formula, space group, case, method, remark, result
InGaZnO₄ (amorphous), -, "Zn atom (bonded to 4 O; 2.63 Å from the defect) at interstitial H (charge -1; as a hydroxyl; nearest metals In at 2.6 Å, Zn at 2.6 Å, Ga at 2.7 Å, In at 2.7 Å and In at 2.7 Å)", HSE06 on r2SCAN geometries, "such values missed their lab check; a learned potential made the glass; metals trap two of the electrons, and in HSE06 such forms are almost never as stable as charge +1", electric quadrupole interaction constant C_Q(⁶⁷Zn) -10.6 MHz
B1 ZrN, -, substitutional hydrogen on the nitrogen site, r2SCAN meta-GGA, not checked against measurements, isotropic elastic dipole (positive for lattice expansion) 0.0 eV
Sc3Ni4Si4, Immm, "r2SCAN structure, axes a < b < c", LAK + Boltzmann transport with a constant relaxation time, the same calculation in r2SCAN missed its lab check on Hall coefficients for a constant mean free path; a component's sign depends on the scattering that is assumed, "ordinary R_H (B ∥ a, B → 0, 295 K) 7.72 ×10⁻¹⁰ m³/C; ordinary low-field Hall coefficient R_H for B ∥ b at 295 K (negative for electrons) 4.36 ×10⁻¹⁰ m³/C; initial slope dρ_H/dB of the ordinary Hall resistivity at 295 K for B ∥ c (negative if electron-like) 1.69 ×10⁻¹⁰ m³/C; direction-averaged ordinary low-field Hall coefficient R_H at 295 K (negative for electrons) 4.59 ×10⁻¹⁰ m³/C"
reaction C₂F₅CH=CH₂(g) + e⁻ → CF₃CFCHCH₂(g) + F⁺(g) + 2e⁻, -, "parent molecule: 3,3,4,4,4-pentafluoro-1-butene", r2SCAN-D4//ωB97X-D3(BJ), -, 0 K thermochemical threshold energy 21.69 eV
*Mo(HCl)NCl₃ → *MoNCl₃ + *HCl on β-Mo₂N(001) (Mo/N-terminated), -, -, rev-vdW-DF2, this method puts whole depositions too far uphill, energy of reaction with all species adsorbed separately -0.42 eV
"thermal ALD of Ni2Si on Ni-terminated δ-Ni2Si(100) (axes b < a < c) from NiCp(NO), then SiH3CH3", -, "doses: 10 Pa for 2 s then 100 Pa for 10 s, with 5 s purges", a mean-field microkinetic model on RPBE//rev-vdW-DF2 (worse than guessing on published processes), "this model missed its lab check; the precursor already loosens a ligand as it lands; the model has no sink for the precursor's carbon, so any that stays limits growth; saturation is unsure, as dense layers rebuild the surface; no growth of Ni2Si, with solid C favoured; that may be false, as this functional puts deposition too far uphill", net Ni gain per ALD cycle at a substrate temperature of 200 °C 0.00 atoms/nm²; net Si gain per ALD cycle at a substrate temperature of 200 °C 0.00 atoms/nm²; net Ni gain per ALD cycle at a substrate temperature of 300 °C 0.00 atoms/nm²; net Si gain per ALD cycle at a substrate temperature of 300 °C 0.00 atoms/nm²; net Ni gain per ALD cycle at a substrate temperature of 400 °C 0.00 atoms/nm²; net Si gain per ALD cycle at a substrate temperature of 400 °C 0.00 atoms/nm²
the reaction Ti(NH)Br3* → Ti(NH)Br2* + Br* on N/Ti-terminated TiN(100), -, -, harmonic transition-state theory on r2SCAN+rVV10//rev-vdW-DF2, the same calculation in rev-vdW-DF2 missed its lab check on barriers, base-10 logarithm of the forward reaction rate constant in s⁻¹ at 200 °C 5.4; base-10 logarithm of the forward reaction rate constant in s⁻¹ at 300 °C 6.7; base-10 logarithm of the forward reaction rate constant in s⁻¹ at 400 °C 7.6; log10 of the reverse reaction rate per site in s⁻¹ at unit coverages and 300 °C 9.9
free-standing (-111) slab of monoclinic (P21/c) HfO₂ with 5 cation layers, -, with 4 × (O added as a peroxide) on each face per 44 Å² cell, r2SCAN+rVV10, not checked against measurements, "relative change in interlayer spacing from the bulk value for cation layers 1 and 2 (layer 1 at the surface, mean of the two faces) 0.5 %; relative change in interlayer spacing from the bulk value for cation layers 2 and 3 (layer 1 at the surface, mean of the two faces) -0.2 %"